First-principles data

Crystal  Space group  System  Method  Remark  Result
O_3≡Si• defect near the SiO$_{2}$/Si(001) interface (model 2)  -  2.6 Å into the amorphous SiO2 from interface 1, total charge 0, reaction: Si-H + HCl → Si-Cl + H2  r²SCAN + harmonic transition-state theory  one path at one site in one model; only H's modes are counted; no tunnelling; not checked against measurements  kinetic isotope effect on the forward rate, hydrogen over deuterium (at 125 °C) 2.1; kinetic isotope effect on the forward rate, hydrogen over deuterium (at 400 °C) 1.8; kinetic isotope effect on the reverse rate, hydrogen over deuterium (at 125 °C) 1.6; kinetic isotope effect on the reverse rate, hydrogen over deuterium (at 400 °C) 1.8
gaseous WS3  -  name: tungsten trisulfide  B2GP-PLYP-D3(BJ)//ωB97X-D3(BJ)  not checked against measurements  vertical electron affinity 3.06 eV; adiabatic electron affinity 3.37 eV
B-site Cu substitutional in a freestanding hexagonal BN sheet  -  -  rev-vdW-DF2  such values missed their lab check  transition level above valence band (0/-1) 2.34 eV; transition level relative to the vacuum level (0/-1) -3.63 eV
alpha-aluminum oxide  -  interstitial He atom (He$_{i}$), in the energetically most favorable arrangement on its migration route  HSE06  not checked against measurements  relaxation volume (charge 0) 3.0 Å³
wurtzite GaN with Sc on 33.3% of the cation sites  -  (0001) film at -2% biaxial strain, one quasi-random Ga32Sc16N48 cell, lowest unconstrained path found for polarization reversal in 48 formula units  LDA  not checked against measurements  switching barrier 92.4 meV per formula unit
wurtzite ZnO  P63mc  interstitial F  r²SCAN with HSE06 band edges  a lower state may be missing; a further charge may be stable  highest stable charge 0.00 e; lowest stable charge -1 e
dissociative ionization of gaseous GeCl$_{3}$(NH$_{2}$) into GeCl$_{2}$(NH$_{2}$) + Cl⁺ + 2 e⁻ by electron impact  -  -  PBE0-D3(BJ)//ωB97X-D3(BJ)  not checked against measurements  thermochemical threshold energy at 0 K 16.76 eV
electron-induced dipolar dissociation of gaseous SiF$_{3}$I into I⁻ and SiF$_{3}$⁺  -  -  PBE0-D3(BJ)//ωB97X-D3(BJ)  not checked against measurements  thermochemical threshold energy at 0 K 9.61 eV
surface decomposition of CH$_{3}$N(CH$_{2}$)CH$_{2}$* to CH$_{3}$N(CH)CH$_{2}$* + H* on the Al termination of RuAl(100)  -  -  RPBE//rev-vdW-DF2  not checked against measurements  reaction energy (each species adsorbed separately) 0.77 eV
amorphous Ga-Zn-O with Ga:Zn = 1:1  -  Zn atom (neighbours O at 1.91, 1.94, 2.00 and 2.13 Å; nearest metal Zn at 2.77 Å; 5.2 Å from the defect) at an O vacancy (charge +1; the missing O was bonded to 1 Ga and 3 Zn; nearest metals Ga at 1.9 Å, Zn at 2.5 Å, Zn at 2.6 Å, Zn at 2.7 Å and Ga at 3.6 Å)  HSE06 on r²SCAN geometries  not checked against measurements; a learned potential made the glass; the isotropic part lacks core polarization; this form is never the stable one in HSE06  isotropic ⁶⁷Zn hyperfine coupling 7.9 MHz; principal ⁶⁷Zn hyperfine value (smallest in size) 7.2 MHz; principal ⁶⁷Zn hyperfine value (middle in size) 7.4 MHz; principal ⁶⁷Zn hyperfine value (largest in size) 9.1 MHz
HgS$_{2}$Ta  R$\bar{3}$m  r2SCAN-relaxed structure  HSE06 + Boltzmann transport with a constant relaxation time  the same calculation in r2SCAN missed its lab check on Hall coefficients for a constant mean free path; without dispersion, so weakly bound layers or chains may lie too far apart; the lattice has imaginary phonons at 295 K in one or more functionals; so anisotropic that a polycrystal's value can lie far from the mean  ordinary weak-field Hall coefficient at 295 K (negative if electron-like) (field along a) -1.73 ×10⁻¹⁰ m³/C; ordinary weak-field Hall coefficient at 295 K (negative if electron-like) (field along c) -3.13 ×10⁻¹⁰ m³/C; ordinary weak-field Hall coefficient at 295 K (negative if electron-like) (averaged over directions) -2.19 ×10⁻¹⁰ m³/C
aluminum nitride  -  As dopant on a N site (As$_{N}$), most stable configuration of each charge state  r2SCAN  the spin is unsure; not checked against measurements  transition level above valence band (+2/+1) 0.14 eV; pressure coefficient of the transition level's height above the valence band (+2/+1) 2 meV/GPa; pressure coefficient of the transition level's depth below the conduction band (+2/+1) 40 meV/GPa